Simulation summary

Crystal & System & Theory & Remark & Result \\
\hline
Cd-substituted 4H-SiC (P63mc, 6.25% of Si atoms replaced, dopant density 3.0×10²¹ cm⁻³) & r2SCAN cell dimensions of the dopant-free crystal, periodic neutral dopants, h site 4-fold coordinated by C, local point group 3m, spin-orbit effects excluded & HSE06 on r2SCAN geometries & not checked against measurements; another form is close in energy, and other methods may prefer it; the conduction band edge is ill-defined & shift on doping of the fourth-lowest level into which the conduction band edge splits (minority spin) 0.748 eV; spectral weight of the fourth-lowest level into which the conduction band edge splits (minority spin) 9 % \\
4H-SiC (P63mc) with Ti on 2.78% of the C sites (1.3×10²¹ cm⁻³) & periodic array of neutral dopants, site beside 4 Si (quasi-cubic), at the undoped r2SCAN lattice, site symmetry m, no spin-orbit coupling & HSE06 on r2SCAN geometries & not checked against measurements & change in energy on doping of the fourth-lowest level of the split conduction band edge 0.705 eV; relative spectral weight of the fourth-lowest level of the split CB edge 15 % \\
Cl-doped 2H-MoS₂ (P63/mmc, 6.25% of S sites substituted, 2.3×10²¹ cm⁻³) & bulk layered host, neutral dopants in periodic supercell geometry, lattice held at undoped r2SCAN+rVV10 values, site sym. 3m, w/o SOC & r2SCAN on r2SCAN+rVV10 geometries & not checked against measurements; another form is close in energy, and other methods may prefer it; its carriers are neither clearly free nor bound & shift on doping of the fourth-lowest level into which the conduction band edge splits (majority spin) 0.096 eV; spectral weight of the fourth-lowest level into which the conduction band edge splits (majority spin) 12 % \\